First-principles data

At the rVV10 level, VZrS3Te (space group P3m1) shows a bulk modulus of 35 GPa.
According to PBEsol, K5AuAs2 (space group R-3m) has a c33 of 50.72 GPa, a c44 of 4.01 GPa, a Poisson's ratio νH in the Hill approximation of 0.321, an aggregate compressional wave velocity VP of 2.929 km s⁻¹, a transverse sound velocity vt of the polycrystalline aggregate of 1.504 km s⁻¹ and a ΘD (elastic) of 159.2 K.
According to MACE-MPA-0 (machine-learned potential), Mn2CuMoO6 (space group R3) has a Voigt–Reuss–Hill shear modulus of 22.46 GPa, a modulus of elasticity (Hill average) of 61.69 GPa, a c11 of 150.9 GPa, a c12 of 96.03 GPa, a c13 of 43.97 GPa and a c33 of 98.95 GPa.
At the r2SCAN+D3(BJ) level, AuAlS2 (space group P42/m) shows a volume per atom of 25 Å³ per atom.
At the r2SCAN level, LuScV2O8 (space group I-4) shows a softest optical mode frequency at q = 0 (negative if unstable) of 141.8 cm^-1.
At the LDA level, Sc2SbTe (space group R-3m) shows an electronic density of states near the Fermi level (within about 0.2 eV) of 0.498 states/eV per atom and an average Fermi velocity of 5.114 10⁵ m/s.
At the HSE06 level, AgCuCdSiTe4 (space group I-4) (-1% biaxial strain in the (110) plane) shows a softest optical mode frequency at q = 0 (negative if unstable) of 35.73 cm^-1.
At the PBEsol level, HfIrRh2 (space group P4/mmm) shows a volume per atom of 15 Å³ per atom.